elpasolite Cs2NaSmF6 by DFT-r2SCAN -> G 20 GPa, Young modulus 51 GPa
Sc2BiTe in R-3m by DFT-r2SCAN -> volume 26.3 Å³/atom
Cd(IO3)F in P212121, (110)-oriented surface by DFT-r2SCAN -> semilocal EA 2.99 eV, VBM depth below vacuum (semi-local functional) 7.43 eV
BaMg11Al in C2/m by DFT-r2SCAN -> G 26 GPa, Young modulus 64 GPa